Computed values

A surface O atom (bonded to 3 Y, and to Mo of the adsorbate; 0.5 Å below the adsorbate-free surface's top heavy atom) beside reacted MoO2Cl2 (split into ClMoO2 (on O and Y) and Cl (on Y)) on hydroxylated bixbyite Y2O3(111), with 3.1 bridging OH per nm² (coverage 0.52 per nm²) was studied in r²SCAN+rVV10 (remark: other products may be lower), where its shortest bond length O-Y equals 2.31 Å, its longest bond length O-Y equals 2.67 Å and its bond length O-Mo (to the adsorbate) equals 2.04 Å.